Simulation summary

Formula  Symmetry  Case  Theory  Mean tensile surface stress (τ11 + τ22)/2 [N/m]
Cu1 Ti2  I4/mmm  (101) slab, half a layer of Cu termination above Ti  r2SCAN  2.5